DFT results

[TASK] a Ge dangling bond (backed by two Si and one Ge) with added OH near the interface of SiO2 on relaxed Si0.5Ge0.5(001), 0.5 Å into the Si0.5Ge0.5 from interface 2 (remark: one site in one model; a metastable level in HSE06; a lower structure may be missing; the passivant doesn't stay bonded at the defect; the defect moves or rebonds away from this site; its rebonding leaves an atom further out short of a bond; its depth differs with its charge; the same calculation in HSE06 missed its lab check): defect transition level (-1/-2) above E_V of Si₀.₅Ge₀.₅ = 0.68 eV
[TASK] N on Ge's site with added H near the interface of pseudomorphic Si0.5Ge0.5 on Si(001), 3.1 Å into the Si0.5Ge0.5 from interface 1 (remark: one site in one model; one charge is only metastable; the passivant doesn't stay bonded at the defect; the same calculation in HSE06 missed its lab check): defect transition level (-1/-2) above E_V of Si₀.₅Ge₀.₅ = 0.99 eV
[TASK] a Si vacancy near the interface of HfO2/SiO2 on Si0.5Ge0.5(001) strained to Si, 7.4 Å into the Si0.5Ge0.5 from interface 1, the upper (001) face of Si0.5Ge0.5 against SiO2, at a site bonded to 4 Si (remark: one site in one model; the defect moves or rebonds away from this site; its rebonding leaves an atom further out short of a bond; not converged with the cell's size; the same calculation in HSE06 missed its lab check): defect transition level (+1/-2) above E_V of Si₀.₅Ge₀.₅ = 0.17 eV